DFT results

PBEsol gives Zr2Co [I4/mcm] a DOS within ~0.2 eV of EF of 1.240 states/eV per atom.

PBEsol gives MgLu2RhO6 [R-3] a DOS within ~0.2 eV of EF of 0.563 states/eV per atom, a near-EF spin polarization of -42.33 %, a Hill-averaged shear modulus GH of 58.48 GPa, an E_VRH of 150.9 GPa, an elastic constant C11 of 265.0 GPa and an elastic constant C12 of 123.2 GPa.

WC gives Hf2Nb3Pt [R-3m] a DOS within ~0.2 eV of EF of 0.757 states/eV per atom.

HSE06 predicts that Mo4C3Si [Pmm2] has a DOS within ~0.2 eV of EF of 0.264 states/eV per atom.

PBEsol predicts that B2 CoFe [Pm-3m] (-3% biaxial strain in the (111) plane, other dimensions held) has a DOS within ~0.2 eV of EF of 0.821 states/eV per atom, a mean carrier speed at the Fermi energy of 3.540 10⁵ m/s, a near-EF spin polarization of -62.45 %, a highest spin moment of any atom of 2.685 Bohr magnetons, a strain energy of 37.77 meV atom⁻¹ and an avg. in-plane stress (+ = tension) of -19.17 GPa. Experiment gives unstrained CoFe (Pm-3m) an ordered moment of 2.8 μB (for Fe, ordered alloy, approximate, neutron diffraction and magnetization).

r2SCAN gives VAu3 [P4/mmm] (remark: not the ground state; doubtful) a DOS within ~0.2 eV of EF of 0.837 states/eV per atom, a mean carrier speed at the Fermi energy of 4.012 10⁵ m/s, a directionally averaged bare plasma frequency of 5.564 eV, a Drude plasma frequency for light polarized in the basal plane of 6.120 eV, a Drude plasma energy ħω_p along the c axis of 4.239 eV and an orientation-averaged ρλ product of 8.344 10⁻¹⁶ Ω m².

WC gives LaPdNiP2 [I-4m2] a DOS within ~0.2 eV of EF of 0.351 states/eV per atom.

r2SCAN predicts that ZrCo3Si2 [P6/mmm] has a DOS within ~0.2 eV of EF of 0.507 states/eV per atom, a Hill-averaged shear modulus GH of 143.7 GPa, an E_VRH of 353.9 GPa, an elastic constant C11 of 402.0 GPa, an elastic constant C12 of 91.58 GPa and an elastic constant C13 of 134.0 GPa.

WC predicts that CrCo3 [Pm-3m] has a DOS within ~0.2 eV of EF of 1.465 states/eV per atom and a mean carrier speed at the Fermi energy of 2.105 10⁵ m/s.

AM05 predicts that HfTa2Al4 [I4/mmm] (remark: doubtful: the average over energy may be far from the value at the Fermi level itself, and can even change the other way) has a DOS within ~0.2 eV of EF of 0.326 states/eV per atom.

HSE06 predicts that CdZnSn [P63mc] (in the MgZnSn lattice) has a DOS within ~0.2 eV of EF of 0.328 states/eV per atom.

BLYP gives TaW2CN2 [Amm2] a DOS within ~0.2 eV of EF of 0.341 states/eV per atom.

r2SCAN gives SrPdCu4 [F-43m] a DOS within ~0.2 eV of EF of 0.214 states/eV per atom.

r²SCAN+rVV10+SOC predicts that Nb2MoRu [Fm-3m] has a DOS within ~0.2 eV of EF of 0.445 states/eV per atom and a mean carrier speed at the Fermi energy of 4.184 10⁵ m/s.

HSE12 gives PdNi2Al [P4/mmm] (remark: doubtful: the cell isn't fully relaxed) a DOS within ~0.2 eV of EF of 0.312 states/eV per atom, a near-EF spin polarization of -42.43 % and a highest spin moment of any atom of 0.648 Bohr magnetons.

TASK predicts that Pt4Si3Ge [Pm] (uniaxial strain ∥ [001]: -1%) has a DOS within ~0.2 eV of EF of 0.209 states/eV per atom.